Calculated properties

HSE06 on r2SCAN geometries gives a Zn atom (bonded to 4 O; 3.54 Å from the defect) at an O vacancy holding one H (charge +1; as H on metal; the missing O was bonded to 2 In and 1 Zn; nearest metals In at 2.0 Å, Zn at 2.1 Å, In at 2.2 Å, In at 3.1 Å and Zn at 3.7 Å) in In-Zn-O in the amorphous phase (In:Zn at. ratio 1:1) (remark: such values missed their lab check; a learned potential made the glass) a ⁶⁷Zn NQCC (C_Q) of 18.7 MHz.

LAK on r2SCAN geometries predicts that a Zn atom (bonded to 4 O; to 5 O without the defect; 2.43 Å from the defect) at an O vacancy (charge 0; the missing O was bonded to 1 In, 1 Ga and 2 Zn; nearest metals Ga at 1.5 Å, In at 1.9 Å, Zn at 2.4 Å, Zn at 2.5 Å and Zn at 3.6 Å) in a-InGaZnO4 at a low density of 5.24 g/cm³ (remark: such values missed their lab check; a learned potential made the glass) has a ⁶⁷Zn NQCC (C_Q) of -20.3 MHz.

HSE06 on r2SCAN geometries predicts that a Zn atom (bonded to 4 O; 3.72 Å from the defect) at an O vacancy (charge +2; the missing O was bonded to 3 In; nearest metals In at 2.2 Å, In at 2.9 Å, In at 3.0 Å, Zn at 3.1 Å and Ga at 3.6 Å) in non-crystalline In–Ga–Zn oxide with [In]:[Ga]:[Zn] = 2:1:2 (remark: such values missed their lab check; a learned potential made the glass) has a ⁶⁷Zn NQCC (C_Q) of -32.8 MHz.

HSE06 on r2SCAN geometries predicts that a Zn atom (bonded to 5 O; 3.82 Å from the defect) at an O vacancy (charge +2; the missing O was bonded to 3 In and 1 Ga; nearest metals In at 2.3 Å, In at 2.3 Å, Ga at 2.5 Å, In at 2.6 Å and In at 3.4 Å) in non-crystalline In–Ga–Zn oxide with [In]:[Ga]:[Zn] = 5:1:3 (remark: such values missed their lab check; a learned potential made the glass) has a ⁶⁷Zn NQCC (C_Q) of -7.4 MHz.

r2SCAN meta-GGA gives a Zn atom (bonded to 4 O at 1.94 to 2.06 Å) in non-crystalline In–Ga–Zn oxide with [In]:[Ga]:[Zn] = 1:1:4 (pristine, quenched model 3) (remark: such values missed their lab check; a learned potential made the glass) a ⁶⁷Zn NQCC (C_Q) of 12.4 MHz and an asymmetry parameter η of the electric field gradient tensor of 0.40.

LAK on r2SCAN geometries predicts that a Zn atom (bonded to 4 O; 3.28 Å from the defect) at an O vacancy holding one H (charge +1; as H on metal; the missing O was bonded to 2 Ga and 1 Zn; nearest metals Ga at 1.7 Å, Zn at 1.8 Å, Ga at 3.0 Å, Zn at 3.5 Å and Zn at 3.5 Å) in Ga-Zn-O in the amorphous phase (Ga:Zn at. ratio 1:5) (remark: such values missed their lab check; a learned potential made the glass; includes a lasting rearrangement of the glass; the sign means little, as η is near 1) has a ⁶⁷Zn NQCC (C_Q) of -9.5 MHz.

HSE06 on r2SCAN geometries gives a Zn atom (bonded to 4 O; 3.27 Å from the defect) at interstitial H (charge -1; as H on metal; nearest metals Zn at 1.6 Å, Zn at 1.7 Å, In at 2.7 Å, Zn at 2.7 Å and In at 2.8 Å) in In-Zn-O in the amorphous phase (In:Zn at. ratio 1:3) (remark: such values missed their lab check; a learned potential made the glass; usually not the lowest form at this charge) a ⁶⁷Zn NQCC (C_Q) of 35.4 MHz.

HSE06 on r2SCAN geometries predicts that a Zn atom (bonded to 4 O at 1.96 to 2.10 Å) in In-Zn-O in the amorphous phase (In:Zn at. ratio 1:5) (pristine, quenched model 1) (remark: such values missed their lab check; a learned potential made the glass) has a ⁶⁷Zn NQCC (C_Q) of 20.8 MHz.